Within r²SCAN, ilmenite-type ZnSiO$_3$ (R$\bar{3}$, rhombohedral) is found to have a mass per unit volume of 5.24 g/cm3, an energy above the lowest-energy combination of other phases of 115 meV atom⁻¹ and an atomisation energy per atom of 5.31 eV per atom. As measured, ZnSiO3 (R-3) has a density of 5.253 g/cm³ (ilmenite, X-ray density, powder X-ray diffraction).
A gold interstitial (Au$_{i}$) in perovskite YGaO$_3$ (Pnma, orthorhombic) was studied in the study of a defect (r²SCAN, against HSE06's band edges), where its energy of formation of the defect with the Fermi energy at the gap centre, in the growth limit that favours it equals 6.99 eV and its energy to form the interstitial from its elemental reservoir at a mid-gap Fermi level equals 6.99 eV.
Within r²SCAN, orthorhombic CaNb$_2$O$_6$(201) (Pnma, orthorhombic) is found to have an ionisation energy of 6.42 eV.
Within RPBE, tetragonal MgTi$_4$N$_5$(001) (I4/m, tetragonal) (remark: on (001), next to N and Ti) is found to have a dissociative adsorption barrier of gas-phase N$_2$ (RPBE) of 4.20 eV, a RPBE transition-state energy for N$_2$ dissociation of 4.199 eV and a RPBE dissociative adsorption energy of N$_2$ (adjacent fragments) of 3.10 eV.
rhombohedral Ba$_7$Sr$_8$CaO$_{16}$(10$\bar{1}$4) (R$\bar{3}$m, rhombohedral) was studied in r²SCAN, where its surface formation energy equals 0.50 J/m2.
Within PBEsol, Th5AsS4 (Immm) is found to have a volume of 23.3 Å3/atom.
Within r²SCAN, orthorhombic PaMnSi$_2$ (Cmcm, orthorhombic) is found to have a calculated E$_g$ of 0.00 eV.
Within r²SCAN, tetragonal Hf$_4$ZrN$_5$(001) (I4/m, tetragonal) is found to have a vacuum work function of 2.15 eV.
A neutral vacant nitrogen site (Va$_{N}$) in orthorhombic Ga$_2$AlN$_3$ (Cmc2$_1$, orthorhombic) was studied in r²SCAN, where its M$_{tot}$(with vacancy) − M$_{tot}$(pristine) equals 1 Bohr magnetons.
tetragonal Zr$_2$SiAsTe$_2$ (P$\bar{4}$m2, tetragonal) was studied in r²SCAN+rVV10, where its mass per unit volume equals 6.40 g/cm3, its energy above the lowest-energy combination of other phases equals 16 meV atom⁻¹, its atomisation energy per atom equals 5.10 eV per atom and its D(E$_F$) equals 0.23 per eV per atom.
Within r²SCAN, Cu3Mo2O9 (Pnma) is found to have a total magnetic moment per atom of 0.00 Bohr magnetons per atom.
Within r²SCAN, cubic AgSi$_{26}$C$_{27}$(100) (F$\bar{4}$3m, cubic) is found to have a surface formation energy of 3.17 J/m2.
orthorhombic RbHfF$_5$ (Cmce, orthorhombic) was studied in DD-RSH-CAM with spin-orbit coupling, where its calculated smallest vertical gap relative to the band gap E$_g$, both from DD-RSH-CAM equals 0.03 eV.
β-Li$_3$PO$_4$(010) was studied in r²SCAN, where its electron affinity (semilocal DFT) equals -0.28 eV and its depth of the valence band maximum below the vacuum level in semilocal DFT equals 6.53 eV.
Within RPBE, cubic Co$_2$FeAl(110) (Fm$\bar{3}$m, cubic) is found to have an oxygen adsorption energy calculated with the RPBE functional of -0.45 eV.
rhombohedral ScAl(BO$_3$)$_2$ (R$\bar{3}$, rhombohedral) was studied in r²SCAN+rVV10, where its heat of formation equals -3.17 eV per atom.
Within r²SCAN+rVV10, hexagonal Sc$_4$BiS$_2$ (P6$_3$/mmc, hexagonal) is found to have a volume of 21.1 Å3/atom.
A substitutional copper impurity at the magnesium site (Cu$_{Mg}$) in monoclinic Mg$_2$Si$_2$As$_3$P (C2, monoclinic) was studied in the study of a defect (r²SCAN, against HSE06's band edges, with one trapped carrier's self-interaction removed), where its energy of formation of the defect with the Fermi energy at the gap centre, in the growth limit that favours it equals 0.76 eV and its defect formation energy at mid-gap on the lowest-energy site under the most favorable growth conditions equals 0.76 eV.
tetragonal Sc$_5$Si$_4$ (P4$_1$2$_1$2, tetragonal) was studied in r²SCAN, where its incompressibility equals 96 GPa.
tetragonal Ba$_4$SrSn$_5$O$_{15}$ (P4/mmm, tetragonal) was studied in r²SCAN, where its shear modulus equals 102 GPa and its Young's modulus equals 253 GPa.
orthorhombic Ca$_2$Pd$_2$Sb(111) (Fdd2, orthorhombic) was studied in r²SCAN, where its surface formation energy equals 0.83 J/m2.
Within r²SCAN, monoclinic Ca$_6$Pt$_2$N (C2/m, monoclinic) is found to have a total magnetic moment per atom of 0.00 Bohr magnetons per atom.
Rh15Te16 (P2/m) was studied in r²SCAN, where its volume equals 20.5 Å3/atom.
Within r²SCANh, tetragonal Mg$_2$TiO$_4$ is found to have a total magnetic moment per atom of 0.00 Bohr magnetons per atom.